According to r2SCAN ΔSCF, an O atom (of a hydroxyl; neighbours Ga at 2.00 Å (which has 5 O), In at 2.17 Å (6 O); H at 0.987 Å; 0.99 Å from the defect) at interstitial H (charge -1; as a hydroxyl; nearest metals Ga at 2.4 Å, In at 2.5 Å, In at 2.8 Å, In at 3.2 Å and Zn at 3.3 Å) in non-crystalline InGaZnO4 formed by cooling at 3 kelvin per picosecond (remark: a learned potential made the glass; it may ionize in a larger cell; metals trap two of the electrons, and in HSE06 such forms are almost never as stable as charge +1; includes a lasting rearrangement of the glass; without the cell's charged background, about 0.2 eV higher per unit of positive charge) has an O 1s binding energy relative to the average for oxygen in the defect-free film of 0.77 eV.
According to r2SCAN ΔSCF on r2SCAN+rVV10 geometries, an O atom (in C4H8O; bonded to C, and to Si of the surface) of reacted butanal (turned into C5H11O (with CH3 from the slab, on Si)) on SiO2(101) (α-cristobalite, OSiMe3: 2.4 nm⁻², OH: 2.4 nm⁻²) (coverage 0.61 per nm²) (remark: not checked against measurements; one of several forms of this termination; other products may be lower) has a core-level O 1s binding-energy shift (relative to O bonded to C in gaseous butanal) of -1.71 eV, an initial-state part of the O 1s shift (relative to O bonded to C in gaseous butanal) of -0.49 eV and a final-state (screening) part of the O 1s shift (relative to O bonded to C in gaseous butanal) of -1.22 eV.
According to LAK ΔSCF on r2SCAN geometries, an O atom (neighbours Ga at 1.83 Å (which has 4 O), Ga at 1.85 Å (4 O), Zn at 1.99 Å (5 O); 2.86 Å from the defect) at an O vacancy holding one H (charge +1; as H on metal; the missing O was bonded to 1 In, 2 Ga and 1 Zn; nearest metals Zn at 1.9 Å, In at 2.0 Å, Ga at 2.4 Å, Ga at 2.9 Å and Ga at 3.2 Å) in non-crystalline In–Ga–Zn oxide with [In]:[Ga]:[Zn] = 1:2:1 (remark: not checked against measurements; a learned potential made the glass; includes a lasting rearrangement of the glass; without the cell's charged background, about 0.2 eV higher per unit of positive charge) has an O 1s binding energy relative to the average for oxygen in the defect-free film of 0.56 eV.
According to RPBE ΔSCF on r2SCAN+rVV10 geometries, an O atom (in CO; bonded to C, and to 2 Mo of the surface) of the adsorbed product of the step CoCp(CO)2 → Co(C5H5)(CO)* + CO* on Mo(110) (clean surface) (coverage 0.89 per nm²) (remark: not checked against measurements; the product may have lower forms) has a core-level O 1s binding-energy shift (relative to O bonded to C in gaseous CoCp(CO)2, after adding the adsorbate-free surface's work function) of -2.75 eV.
At the PBEsol ΔSCF on r2SCAN geometries level, the point defect Na_Hf in monoclinic HfO2 (charge -3, atom: O with 2 Hf at 1.94 to 2.02 Å and 1 Na at 2.21 Å, 2.2 Å from the defect) (remark: such values missed their lab check) shows an oxygen 1s core-electron binding energy minus its value at the same site in the defect-free lattice of -1.39 eV and an O 1s XPS chemical shift vs. the mean of all oxygen sites in the defect-free crystal of -1.63 eV.
According to r2SCAN ΔSCF on HSE06 geometries, an O atom (bonded to 2 Si at 1.56 to 1.83 Å with an angle of 173°; 3.6 Å from the defect's centre; 3.5 Å into the amorphous SiO2 from the interface) at an O dangling bond (backed by one Si) (charge -1; 5.8 Å into the amorphous SiO2 from the interface) in a stack of SiO2 on Si(110) (remark: atoms' shifts narrowly missed their lab check; one small model of the interface; atoms move off their sites) has an O 1s core-electron binding energy shift (ΔCEBE), zeroed at the interior average of the amorphous SiO2 film without the defect of -2.55 eV.
At the LAK ΔSCF on r2SCAN geometries level, the O atom (of those within 4 Å) whose 1s level changes most at interstitial H (charge -1) in amorphous In-Zn oxide (In:Zn = 1:2) (remark: not checked against measurements; a learned potential made the glass; without the cell's charged background, about 0.2 eV higher per unit of positive charge; some sites may ionize in a larger cell; some sites aren't minima in HSE06; some sites include a lasting rearrangement of the glass; most sites probably have a lower form) shows a mean O 1s core-level binding-energy shift over 8 sites (relative to the O mean in the defect-free film) of -0.10 eV, a shift in O 1s core-electron binding energy (ΔCEBE) from the O average of the film without defects, minimum of 8 sites of -0.51 eV and an O 1s core-level binding energy shift relative to the O average in the defect-free film (maximum over 8 sites) of 0.33 eV.
At the PBEsol ΔSCF on r2SCAN geometries level, an O atom (bonded to 3 Hf at 2.04 to 2.18 Å; 2.5 Å from the defect's centre; 4.4 Å into the amorphous HfO2 from the electrode's outer plane) at interstitial O (4.3 Å into the amorphous HfO2 from the electrode's outer plane) in a stack of a-HfO2 between two TiN(001) contacts (5.2 extra O/nm²) (remark: atoms' shifts narrowly missed their lab check; one small model of the interface; the stack has a lower, rebuilt form; includes a wider rearrangement of the stack; atoms move off their sites; the shift's zero is unsure by a few tenths of an eV) shows an O 1s XPS peak shift toward higher binding energy relative to the mean line of defect-free a-HfO2 at 3–5.5 Å from the metal of -0.32 eV, an initial-state part of the O 1s XPS chemical shift, measured from the mean line position 3–5.5 Å away from the metal in amorphous HfO2 with the defect absent of -0.32 eV and a total minus initial-state O 1s binding-energy shift, both referenced to the average 3–5.5 Å from the metal in amorphous HfO2 without the defect of 0.00 eV.
At the r2SCAN ΔSCF on HSE06 geometries level, an O atom (bonded to 1 H at 0.97 Å, 1 Al at 1.88 Å and 1 Zn at 1.92 Å; bonded to the added H; 0.3 Å into the amorphous Al2O3 from the interface) at an O vacancy with added 2 H (charge +4; 0.3 Å into the amorphous InGaZn4O7 from the interface) in a stack of a-Al2O3 on a-InGaZn4O7 (remark: atoms' shifts narrowly missed their lab check; one small model of the interface; includes a wider rearrangement of the stack; atoms move off their sites; the passivant doesn't stay bonded at the defect; includes this model's interface dipole) shows an O 1s core-electron binding energy shift (ΔCEBE), zeroed at the interior average of the amorphous InGaZn4O7 film without the defect of 2.96 eV.
According to HSE06 ΔSCF on r2SCAN geometries, the point defect Pb_Zr in monoclinic O2Zr (charge -2, atom: O with 2 Zr at 1.96 to 2.08 Å and 1 Pb at 2.29 Å, 2.3 Å from the defect) (remark: such values missed their lab check) has an oxygen 1s core-electron binding energy minus its value at the same site in the defect-free lattice of -0.87 eV and an O 1s XPS chemical shift vs. the mean of all oxygen sites in the defect-free crystal of -1.12 eV.
At the r2SCAN ΔSCF on HSE06 geometries level, an O atom (bonded to 2 Si at 1.62 Å with an angle of 151°; 2.7 Å into the amorphous SiO2 from the Si/SiO2 interface at the channel's upper face) in a stack of La-doped HfO2/SiO2 bilayer on the Si(001) substrate (remark: atoms' shifts narrowly missed their lab check; one small model of the interface) shows an O 1s core-electron binding-energy shift ΔEb against the interior average of the amorphous SiO2 on the top face of the channel of -0.07 eV.
According to PBEsol ΔSCF on r2SCAN geometries, a nearest-neighbor C_Al–C_Al pair in α-Al2O3 (charge +2, atom: O with 1 C at 1.27 Å and 2 Al at 1.96 to 2.21 Å, 1.3 Å from the defect) (remark: such values missed their lab check) has a ΔEB(O 1s) relative to the perfect crystal of 2.64 eV.
At the r2SCAN ΔSCF level, an O atom (of a hydroxyl; neighbours Ga at 1.91 Å (which has 4 O), Ga at 1.97 Å (5 O); H at 0.999 Å; 1.0 Å from the defect) at interstitial H (charge +1; as a hydroxyl; nearest metals Ga at 2.3 Å, Ga at 2.4 Å, Ga at 2.5 Å, In at 3.1 Å and In at 3.2 Å) in amorphous indium gallium oxide with an atomic In:Ga ratio of 1:5 (remark: a learned potential made the glass; without the cell's charged background, about 0.2 eV higher per unit of positive charge) shows an O 1s binding energy relative to the average for oxygen in the defect-free film of 1.59 eV.
According to HSE06 ΔSCF on r2SCAN geometries, an O atom (neighbours Zn at 1.93 Å (which has 4 O), In at 2.09 Å (5 O), In at 2.14 Å (6 O); 2.01 Å from the defect) at an O vacancy (charge +2; the missing O was bonded to 2 In and 2 Zn; nearest metals Zn at 1.8 Å, In at 2.3 Å, Zn at 2.9 Å, In at 2.9 Å and Zn at 3.2 Å) in non-crystalline In–Ga–Zn oxide with [In]:[Ga]:[Zn] = 2:1:2 (remark: not checked against measurements; a learned potential made the glass; without the cell's charged background, about 0.2 eV higher per unit of positive charge) has an O 1s binding energy relative to the average for oxygen in the defect-free film of -0.32 eV.
According to HSE06 ΔSCF on r2SCAN geometries, a nearest-neighbor V_Hf–V_O pair in hafnium zirconium oxide HfZrO4 (space group Pc, monoclinic) (polar orthorhombic phase, Hf and Zr in alternate (001) planes, charge -2, on the O site with 2 Hf at 2.04 to 2.13 Å and 1 Zr at 2.17 Å, atom: O with 2 Zr at 2.04 to 2.15 Å and 1 Hf at 2.06 Å, 2.4 Å from the defect) (remark: such values missed their lab check) has an oxygen 1s core-electron binding energy minus its value at the same site in the defect-free lattice of -1.12 eV and an O 1s XPS chemical shift vs. the mean of all oxygen sites in the defect-free crystal of -0.88 eV.